- nickelous bromide [R-3m, no. 166], 2D form, 4 layers: PBE+D3(BJ) mean distance to the nearest neighbour 2.529 Å, height between the outermost atoms 20.98 Å, mean spacing of the layers 6.050 Å
- BaZrGe2(100) surface [Pmn21, no. 31], 7.8 Å film: DFT-LDA mean distance to the nearest neighbour 2.745 Å, distance between the film's outermost nuclei 6.974 Å, shortest distance between two atoms 2.505 Å
- NiCu3(11-20) surface [R-3m, no. 166], 6.2 Å film: DFT-LDA mean distance to the nearest neighbour 2.381 Å, distance between the film's outermost nuclei 4.832 Å, shortest distance between two atoms 2.291 Å
- K2CuAs [Cmcm], (010) surface, 7.6 Å film: GGA-PBE mean distance to the nearest neighbour 2.742 Å, distance between the film's outermost nuclei 7.212 Å, shortest distance between two atoms 2.307 Å
- CoCu2(110) surface [I4/mmm, no. 139], 5.2 Å film: GGA-PBEsol mean distance to the nearest neighbour 2.424 Å, distance between the film's outermost nuclei 3.497 Å, shortest distance between two atoms 2.350 Å
- NaLiCl2(110) surface [P4/mmm, no. 123], 8.1 Å film: GGA-PBEsol mean distance to the nearest neighbour 2.585 Å, distance between the film's outermost nuclei 5.641 Å, shortest distance between two atoms 2.432 Å
- Al3NPAs(010) surface [Imm2, no. 44], 5.5 Å film: r²SCAN mean distance to the nearest neighbour 2.115 Å, distance between the film's outermost nuclei 4.432 Å, shortest distance between two atoms 1.880 Å
- HfTiS2Se2 [P2/m, no. 10], 2D form, 2 layers: PBE+D3(BJ) mean distance to the nearest neighbour 2.501 Å, height between the outermost atoms 9.172 Å, mean spacing of the layers 5.883 Å